Computed values

compound & case & functional & mean distance from the doped site to its 2 nearest neighbours [Å] & change in volume per atom [%] \\
\hline
double perovskite NbScBa$_2$O$_6$ & $\mathrm{Cl_{O}}$, 16.7% Cl & DFT-PBEsol & 2.488 & 10.73 \\